LiEu2Al(CN2)4 [C2/c] was studied in r²SCAN, where its magnitude of the Al quadrupole coupling constant equals 2.11 MHz and its Al NQR frequency ν_NQR (highest line) equals 0.588 MHz.
Zn2AuPd9 [#123] was studied in r²SCAN, where its maximum ρλ over the transport axes equals 11.5 ×10⁻¹⁶ Ω m².
Within r²SCAN, PdWNb14 [#65] is found to have a N(EF) including spin-orbit coupling of 0.94 per eV per atom.
Within r²SCAN, ordered Hf0.25Zr0.75Fe [#123] is found to have a largest sphere-integrated spin magnetisation of 1.41 μ_B.